Calculated properties

Formula  Space group  Case  Method  Remark  Result
Sc2SnSe4  R-3m  -  r2SCAN+rVV10 with the gap of HSE06, with independent particles  -  film extinction coefficient at 365 nm 2.57; n (film, λ = 365 nm) 4.09
RhBO3  R-3c  temperature: 300  DFT (r2SCAN)  -  phonon thermal conductivity along the c axis at 300 K from r2SCAN Boltzmann transport calculations 58.20 W m-1 K-1
Ag2ZnGeTe4  I-4  temperature: 300  hybrid DFT (HSE06)  -  lattice thermal conductivity along the c axis at 300 K (BTE, HSE06) 1.61 W m-1 K-1
ScNb4Te4  I4/m  -  r2SCAN+rVV10  -  crystal density 7.71 g/cm³; decomposition energy (negative if stable) 174 meV/atom; cohesive energy 5.11 eV atom⁻¹; density of states at the Fermi level 0.49 per eV per atom
Pt(SO4)2 (platinum(IV) sulfate)  C2/m  -  r2SCAN+rVV10  -  elastic shear modulus 12 GPa; Young's modulus of elasticity 30 GPa
CdGe6Te7  R3m  -  hybrid DFT (HSE06)  -  theoretical lowest direct bandgap 1.13 eV
Al32O47  C2  -  DFT (r2SCAN)  -  crystal density 3.95 g/cm³; decomposition energy (negative if stable) 25 meV/atom; cohesive energy 6.40 eV atom⁻¹
Ag3TaTe4  P-43m  temperature: 300  r2SCAN+rVV10  -  r2SCAN-BTE phonon thermal conductivity at 300 K, maximised over all directions 2.23 W m-1 K-1; direction-averaged phonon thermal conductivity of the isotopically pure crystal at 300 K from the Boltzmann transport equation with r2SCAN 2.24 W m-1 K-1; 4-phonon to total scattering rate ratio for heat-carrying modes (phonon BTE, r2SCAN, 300 K) 33.3 %; phonon mean free path at 50% cumulative lattice thermal conductivity at 300 K (BTE, r2SCAN) 87.1 nm; BTE-calculated LTC along the a axis at 300 K using r2SCAN 2.23 W m-1 K-1; b-axis κ_l at T = 300 K obtained by solving the BTE with the r²SCAN functional 2.23 W m-1 K-1
MgMnB2O5  P-1  -  r2SCAN+U  -  theoretical band gap 4.10 eV
FeCoB2  I-4m2  -  DFT (r2SCAN)  -  B_0 287 GPa
chalcopyrite MgSnSb2  -  -  DFT (r2SCAN)  -  volume 34.8 Å³ per atom
Al2SnO5  P2/m  -  DFT (r2SCAN)  -  theoretical band gap 2.85 eV
PtAu4  I4/m  -  DFT (r2SCAN)  -  lowest principal value of ρ_e-ph at 300 K from the r2SCAN functional 2.79 micro-ohm cm; maximum-to-minimum directional resistivity ratio from the r²SCAN functional 1.04; Ziman resistivity ρ_e-ph at T = 77 K (r²SCAN) 0.60 micro-ohm cm; phonon-limited temperature coefficient of resistivity α (r2SCAN, 300 K) 0.343 % per K; Drude mean free time of electrons at 300 K from the r2SCAN functional 32.0 fs; unscreened plasma frequency ω_p from the r²SCAN functional 7.36 eV
ZrMo6O20  C2  -  rev-vdW-DF2  -  volume 14.4 Å³ per atom
CuGe2O5  Pmma  -  DFT (r2SCAN)  -  net magnetization 0.00 μB per atom
Nd2Cd6Se9  P-31m  -  DFT (r2SCAN)  -  crystal density 5.49 g/cm³; decomposition energy (negative if stable) 45 meV/atom
CaScTaNbO3N3  R3  (10-14) surface  DFT (r2SCAN)  -  surface energy per unit area 1.50 J m-2
MoCoGa  F-43m  -  r2SCAN+rVV10  -  formation energy -0.08 eV atom⁻¹
Sr2LaN2  R-3m  -  vdW-DF-cx  -  crystal density 4.68 g/cm³; decomposition energy (negative if stable) 11 meV/atom; density of states at the Fermi level 0.19 per eV per atom
Pt2ThSe4  I4_1/a  -  r2SCAN+D4  -  B_0 95 GPa
SrNiH3  Cmcm  -  DFT (r2SCAN)  -  crystal density 4.26 g/cm³; decomposition energy (negative if stable) 17 meV/atom; cohesive energy 3.15 eV atom⁻¹
Al4O3(AsO4)2  R32  -  hybrid DFT (HSE06)  -  theoretical lowest direct bandgap 4.87 eV
Pr2Sc3S6  C2/m  -  r2SCAN+rVV10  4f moments left out  net magnetization 0.00 μB per atom
Cu3O2(BO3)  P2_1/c  -  r2SCAN+U  -  r2SCAN+U BTE phonon MFP at 50% thermal conductivity accumulation at 300 K 20.8 nm; 4-phonon to total scattering rate ratio τ_4ph⁻¹/τ_tot⁻¹ for heat-carrying modes (phonon BTE, r2SCAN+U, 300 K) 11.1 %
In4S5  R-3m  -  DFT (r2SCAN)  -  net magnetization 0.00 μB per atom
Li2PtC6  R-3m  -  hybrid DFT (HSE06)  -  theoretical band gap 4.57 eV
Ga3SeS2  C2/m  -  HSE06+D3  -  theoretical band gap 2.43 eV
Be2PoTe  I-42d  temperature: 300  Boltzmann equation in r2SCAN  -  Tr(κ_L)/3 (r2SCAN, T = 300 K) 28.3 W m-1 K-1; lowest directional κ_L at 300 K (r2SCAN, phonon BTE) 28.25 W m-1 K-1; max-to-min anisotropy ratio of the phonon thermal conductivity at 300 K from r²SCAN BTE calculations 1.00; mean relative phonon linewidth at 300 K (BTE, r2SCAN) 0.40 %; wave-like tunneling fraction of the lattice thermal conductivity at 300 K from the Boltzmann transport equation with r2SCAN 1.00 %
SrRh2Bi2  P21/m  -  DFT (r2SCAN)  -  crystal density 9.77 g/cm³; decomposition energy (negative if stable) 11 meV/atom; cohesive energy 3.92 eV atom⁻¹; density of states at the Fermi level 0.58 per eV per atom
Ba3Ag4Ga4  Immm  -  DFT (r2SCAN)  -  net magnetization 0.00 μB per atom
Ruddlesden–Popper BaLa2In2O7  -  -  hybrid DFT (HSE06)  -  theoretical band gap 4.09 eV
BeSiN2 (beryllium silicon nitride)  P-4m2  -  DFT (r2SCAN)  -  net magnetization 0.00 μB per atom